Computed values

[optB88-vdW//rev-vdW-DF2] the reaction CH2N* → CH2* + N* on Mo(321) (remark: the same calculation in rev-vdW-DF2 missed its lab check): intrinsic activation energy of the surface step, from the adsorbed reactant = 0.66 eV
[RPBE] Ni2Al3 (space group P-3m1), Al on Ni's site paired with one Ni vacancy (remark: the same calculation in r2SCAN missed its lab check on diffusion in compounds): E_f,eff (300 °C, stoichiometric composition) = 1.04 eV
[B2GP-PLYP-D3(BJ)//ωB97X-D3(BJ)] gaseous TeBr2, name: tellurium dibromide (remark: not checked against measurements): vertical ionization energy = 8.51 eV, adiabatic ionization potential = 8.50 eV, vertical electron affinity (VEA) = 1.08 eV, electron affinity (adiabatic) = 2.72 eV, vertical electron detachment energy of the anion = 3.57 eV
[DD-RSH-CAM] hexagonal La2O3 (space group P-3m1), interstitial Cu (remark: a lower state may be missing; this method missed its lab check on levels): zero-phonon line for electron capture in charge state +2 = 3.71 eV, Franck-Condon shift d_FC for capture of an electron by a center of charge +2 = 2.21 eV, average phonon energy for electron capture in charge state +2 = 46 meV, classical energy barrier to non-radiative electron capture by the defect in charge state +2 = 0.25 eV, emission peak energy for radiative electron capture in charge state +2 = 1.49 eV, emission bandwidth at room temperature for electron capture by a center of charge +2 = 0.89 eV
[ωB97M-V/SMD//B3LYP-D4 with 12 explicit outer waters and a learned potential's vibrations] the aqueous conversion of [CdF2(H2O)4] (octahedral, singlet) to [CdF2(H2O)3] (trigonal bipyramidal, singlet), balanced by liquid water (remark: not checked against measurements; unsure by about 10 kJ/mol): Gibbs energy change under standard-state conditions at 25 °C = 22.0 kJ/mol
[HSE06 (relaxed in HSE06)] nitrogen-on-oxygen substitutional defect in InGaZnO₄ (amorphous, 270 K/ps cooling), site: O, original neighbors: Zn 2.00 Å, Zn 2.00 Å, In 2.09 Å, Ga 2.26 Å, Fermi level: CBM, reference states: ½N₂ and ½O₂ (remark: a learned potential made the glass; not checked against measurements, and a related check on crystals missed; one site in one model; includes a lasting rearrangement of the glass): charged-state formation energy (q = +1) = 4.75 eV
[TASK] Sn_Ga + H near the interface of amorphous HfO₂ on amorphous InGaZnO₄, at a depth of 6.2 Å in amorphous InGaZnO₄ from interface 1 (remark: one site in one model; one charge is only metastable; the glass itself may hold the carrier; the same calculation in HSE06 missed its lab check): trap energy E_T − E_V for the +2/+1 transition, with respect to the a-InGaZnO₄ valence band = 3.03 eV
[PBEsol on r2SCAN geometries] gallium(III) nitride (space group P6₃mc), substitutional Bi on the N site at the (10-10) IDB*, defect charge of 0 (remark: not checked against measurements): ΔE_seg (site adjacent to the fault plane, nearest position, negative = segregation favored) = 0.107 eV, minimum segregation energy among sites near the fault, negative if attractive = -0.049 eV
[LC-ωPBE-D3(BJ)/SMD//B3LYP-D4 with no outer waters] aqueous conversion of [Sn(HPO4)(OH)4(H2O)]²⁻ (octahedral, singlet, ligand bound by 1 phosphoryl O, protonated at phosphoryl O) to [Sn(HPO4)(OH)4]²⁻ (octahedral, singlet, ligand bound by 2 phosphoryl O, protonated at phosphoryl O), balanced by liquid water; ligand, in any protonation state: phosphate (remark: not checked against measurements): Gibbs energy change under standard-state conditions at 25 °C = 4.2 kJ/mol
[r2SCAN+rVV10] scandium-doped wurtzite AlN (50% of cation sites) with dopants filling consecutive basal planes in turn, supercell of Al₂₄Sc₂₄N₄₈, σ_ij = 0 for all components: mean basal-plane Born effective charge of Sc (⊥ c) = 3.21 e, average Born effective charge of Sc along the c axis = 2.89 e, mean basal-plane Born effective charge of Al (⊥ c) = 2.58 e, average Born effective charge of Al along the c axis = 2.97 e, mean basal-plane Born effective charge of N (⊥ c) = -2.90 e, average Born effective charge of N along the c axis = -2.93 e
[rev-vdW-DF2] the reaction cyclo[C(C(C)(CH3))CHCHC(CH2)CHCH]* → cyclo[C(C(C)(CH3))CHCHC(CH)CHCH]* + H* on Ru(10-11) (remark: not checked against measurements): ΔE_rxn (species adsorbed separately) = -0.08 eV
[harmonic transition-state theory on RPBE//rev-vdW-DF2] reaction Al(iPr-amd)* → Al* + iPr-amd* on Cu(111), iPr-amd: N,N'-diisopropylacetamidinate: log10(k_1/s⁻¹), forward step, T = 200 °C = -17.9, log10(k_1/s⁻¹), forward step, T = 300 °C = -12.8, log10(k_1/s⁻¹), forward step, T = 400 °C = -9.3, log₁₀(k_−1/s⁻¹), reverse step, per site with θ = 1 for each reacting adsorbate, T = 300 °C = 10.2
[ωB97M(2)//PBE0-D3(BJ)] gas-phase reaction [Y(NH2)3]2 → 2 Y(NH2)3 (remark: not checked against measurements): ΔH_diss at 298 K = 283.7 kJ/mol
[r2SCAN+rVV10] HfO₂(-111) (monoclinic phase, bare surface), reaction Hf* + SnCl4(g) → [1 Sn in Hf's place]* + HfCl4(g) at a top Hf atom (originally bonded to 6 O), surface unit cell of 1.31 nm² (remark: not checked against measurements): reaction energy for the conversion step = 1.75 eV
[DFT (LDA)] B-substituted wurtzite Al₀.₆₇Sc₀.₃₃N (8.33% cation-site substitution), film orientation (0001), biaxial strain 0%, one Al₂₈Sc₁₆B₄N₄₈ SQS, switching path: uniform, via layered hexagonal (remark: not checked against measurements): activation barrier for ferroelectric switching = 156.2 meV per formula unit, E_reversed − E_initial (dopants fixed in place) = 19.7 meV per formula unit
[PBE0-D3(BJ) on r2SCAN+rVV10 geometries] densified SiO₂ glass, one NH3 molecule (remark: not checked against measurements; the glass is a bond-switching model; in some cells a lower path may be missing, or one of the path's saddles is unconfirmed, so the barrier may be too low): median E_a for permeation (highest transition state on the easiest route through the glass vs. the free gas, n = 5 cells) = 0.95 eV, median E_a for diffusion (highest transition state on the easiest route through the glass vs. the most stable site, n = 5 cells) = 1.55 eV
[r2SCAN-D4//ωB97X-D3(BJ)] gas-phase dissociative ionization e⁻ + Te(vinyl)Cl → Te(vinyl) + Cl⁺ + 2 e⁻ (remark: not checked against measurements): thermochemical threshold E_th(0 K) = 15.63 eV
[r2SCAN+rVV10] initially bare AlN(10-10) surface at HBr coverage of 2.2 nm⁻², surface unit cell of 0.93 nm²: change in the vacuum level from the unmodified surface, with potentials aligned deep in the slab = 0.99 eV
[ωB97M-V/SMD//B3LYP-D4 with no outer waters] aqueous [Ir(NH3)4(H2O)2]⁴⁺, octahedral, doublet: IAO charge on Ir = 1.64 e, mean q_IAO per NH₃ ligand = 0.42 e, mean q_IAO per H₂O ligand = 0.34 e, max q_IAO(H) = 0.480 e, Ir atomic spin density = 0.86
[hybrid DFT (HSE06)] AlIn₃As₄ (space group P-43m), Cr atom occupying an In lattice site, ordered alloy, chemical potentials referenced to the elemental phases (remark: a hybrid suits this metal reservoir poorly; not checked against measurements): formation energy (E_F = E_g/2) = 1.10 eV, most stable charge state with the Fermi level at midgap = 0.00 e, formation energy (charge +1, Fermi level at VBM) = 1.06 eV, formation energy (charge 0, Fermi level at VBM) = 1.10 eV, formation energy (charge -1, Fermi level at VBM) = 1.64 eV
[DFT (r2SCAN)] orthorhombic SnPd₂, r2SCAN-relaxed structure, b < a < c: areal ballistic conductance for transport normal to the (111) plane = 0.563 ×10¹⁵ S/m²
[r2SCAN+rVV10 with HSE06 band edges] 2H-tungsten diselenide, P in an interstitial position (remark: a lower state may be missing): minimum stable charge state = -1 e
[r2SCAN+rVV10 on rescaled rev-vdW-DF2 geometries] CoSi(100) slab with one Al atom substituted at the Co site 4.3 Å below its Co/Si-terminated surface (remark: the same calculation in rev-vdW-DF2 missed its lab check on pure metals; the slab may have a lower magnetic state; the clean slab may be magnetic): energy to replace one cobalt atom with aluminum, using solid aluminum and ferromagnetic solid cobalt as reservoirs = 1.59 eV
[HSE06 on r2SCAN geometries] amorphous In-Ga-O with In:Ga = 1:1, O atom (bonded to 1 In and 2 Ga; 2.71 Å from the defect) at an O vacancy holding two H (charge 0; as two H on metals; the missing O was bonded to 1 In and 2 Ga; nearest metals Ga at 1.9 Å, Ga at 2.0 Å, In at 2.2 Å, In at 3.5 Å and Ga at 3.7 Å) (remark: such values missed their lab check; a learned potential made the glass): nuclear quadrupole coupling constant C_Q of ¹⁷O = 5.17 MHz
[PBE0-D3(BJ)/SMD//B3LYP-D4] Ge-H bond cleavage in GeH(SiH₃)F-H (a cluster model of SiGe) by F⁻ in aqueous solution, 3 added explicit waters, c(etchant) = 1 mol/L, along the associative path (remark: this method missed its lab check; ωB97M-V's barriers for Ge and SiGe are far above those from measured etch rates): ΔG‡ at 25 °C (maximum rise in G from the reactants or any prior minimum) = 135.0 kJ/mol, log10(k_Eyring/s⁻¹) per bond at 25 °C with 1 mol/L etchant = -10.9
[DD-RSH-CAM] cubic yttria (space group Ia-3), Mg atom occupying an Y lattice site, 24d site, 6-fold O coordination, mean distance 2.28 Å (remark: this method missed its lab check): highest thermodynamically stable charge state = 3 e, minimum stable charge state = -1 e
[scalar-relativistic r2SCAN] isolated neutral Sr–Au atom pair, lowest unrestricted SCF solution located: ⟨S²⟩ at 0.35 Å = 3.76, ⟨S²⟩ at 0.4 Å = 3.76, ⟨S²⟩ at 0.45 Å = 3.76, ⟨S²⟩ at 0.5 Å = 3.76, ⟨S²⟩ at 0.6 Å = 3.76, ⟨S²⟩ at 0.7 Å = 3.75
[DFT (r2SCAN)] beta-gallium(III) oxide (space group C2/m), defect pair of a S atom occupying an O lattice site and a Be atom occupying a Ga lattice site, charge +3, at a 6-fold site of Ga and a 4-fold site of O, C1 but nearly Cs symmetry, atom: the defect's S, with 2 O, 1 Be and 1 Ga as neighbours (remark: the structure may be metastable in r2SCAN): largest eigenvalue of the on-site force-constant matrix (all other atoms held fixed) = 40.2 eV/Å², on-site force constant along the intermediate principal axis (all other atoms fixed) = 36.1 eV/Å², smallest eigenvalue of the on-site force-constant matrix with all other atoms held fixed = 16.3 eV/Å²
[DFT (LDA)] monoclinic (P21/c) HfO2 with Si on 9.38% of the cation sites, stress-free, one quasi-random Hf29Si3O64 cell (remark: not checked against measurements; the monoclinic phase is strongly distorted): shortest pseudocubic lattice parameter = 5.010 Å, second-longest pseudocubic lattice parameter = 5.045 Å, length of the longest pseudocubic cell edge = 5.265 Å
[r2SCAN with HSE06 band edges] rutile stannic oxide, Cl in an interstitial position (remark: a lower state may be missing; a further charge may be stable): highest thermodynamically stable charge state = 3 e, minimum stable charge state = -1 e
[ωB97X-D3(BJ)] bimolecular gas-phase addition step HCl + MoOCl₄ → Mo(OH)Cl₅: molar reaction entropy Δ_rS at T = 298 K and p = 1 bar = -133.4 J/(mol K), zero-point energy correction to the reaction enthalpy = 12.1 kJ/mol
[r2SCAN+rVV10] fluorosilicate glass (SiOF) with 7% F (modelled as Si36F8O68), reaction Si-O + NH3 → Si-NH2 + H-O of one molecule with one Si-O bond, at one 1.62 Å bond picked as typical, with the attacked Si bonded to 4 O, and the leaving O to 2 Si at an angle of 150° to the bond, in the product (remark: the glass is a bond-switching model): Si···O separation of the attacked centre and the leaving atom = 3.26 Å, distance between the attacked Si and the N of the molecule = 1.72 Å, r(N_mol···H_transferred) = 1.65 Å, distance between the leaving O and the transferred H = 1.00 Å